First-principles data

Mo(100) surface carrying 10.1 adsorbed chlorine atoms per nm², with no termination before adsorption, 0.79 nm² cell by r2SCAN+rVV10 (remark: from a provisional projection; r2SCAN+rVV10's magnetism here may be an artefact) → mean Cl-Mo ICOHP (added Cl bonded to 2 Mo) -2.95 eV, mean Cl-Mo bond order ICOBI (added Cl bonded to 2 Mo) 0.44